compound  symmetry  system  experiment  theory  remark  result
B20 CoSi  P213  -  -  HSEsol  -  calculated width of the largest electronic gap close to EF 0.205 eV; calculated energy gap between occupied and unoccupied states 0.000 eV
orthorhombic SrPtH4  Immm  Cu_i× center, periodic cell with 36 atoms  -  HSE12s  -  calculated width of the largest electronic gap close to EF 1.877 eV; calculated energy gap between occupied and unoccupied states 0.000 eV
tugtupite (Na4BeAlSi4O12Cl)  -  Mg_Na center, 1-in-8 replacement  -  HSE06  -  calculated width of the largest electronic gap close to EF 6.041 eV; calculated energy gap between occupied and unoccupied states 0.000 eV
tetragonal YAlN2  P-4m2  -  -  HSE06  -  calculated width of the largest electronic gap close to EF 1.938 eV; calculated energy gap between occupied and unoccupied states 1.938 eV
triclinic HPb2PF10  P-1  -  -  HSE06  -  calculated width of the largest electronic gap close to EF 6.973 eV; calculated energy gap between occupied and unoccupied states 6.973 eV
cinnabar-type CdTe  P3121  Ca_Cd center, with 3.7% calcium  undoped CdTe (phase not stated): band gap = 1.44 eV (298 K, one of two polymorphs)  HLE17  -  calculated width of the largest electronic gap close to EF 0.783 eV; calculated energy gap between occupied and unoccupied states 0.783 eV
Ag2O3  Fdd2  V substituting for Ag, 1 in 12  -  PBEsol  -  calculated width of the largest electronic gap close to EF 0.244 eV; calculated energy gap between occupied and unoccupied states 0.000 eV
orthorhombic ordered Mg0.625Zn0.375O  F222  F_i× center, periodic cell with 32 atoms  -  HSE06  -  calculated width of the largest electronic gap close to EF 3.144 eV; calculated energy gap between occupied and unoccupied states 3.144 eV; net magnetic moment of the simulation cell (spin only) 1 Bohr magnetons; maximum local spin moment 0.663 Bohr magnetons
ZnSnSi2O7  C2/c  neutral Sn interstitial, 44-atom cell  -  HSE06  -  calculated width of the largest electronic gap close to EF 2.586 eV; calculated energy gap between occupied and unoccupied states 2.586 eV
cubic CuBC4N4  P-43m  Al_Cu center, 1-in-4 replacement  -  HSEsol  doubtful: the run may have ended in a false, metastable or unconverged electronic or spin state  calculated width of the largest electronic gap close to EF 3.476 eV; calculated energy gap between occupied and unoccupied states 0.000 eV
Mg2Zn3S4Se  Imm2  neutral S vacancy (site 4 of 4), 30-atom cell  -  HISS  -  calculated width of the largest electronic gap close to EF 3.085 eV; calculated energy gap between occupied and unoccupied states 3.085 eV
hexagonal ordered GaSe0.75S0.25  P-6m2  Cd_Ga center (site 2 of 4), with 3.12% cadmium  -  B3LYP  doubtful: the k-mesh, or the interpolation on it, may be too coarse  calculated width of the largest electronic gap close to EF 1.552 eV; calculated energy gap between occupied and unoccupied states 0.326 eV; net magnetic moment of the simulation cell (spin only) 1 Bohr magnetons; maximum local spin moment 0.097 Bohr magnetons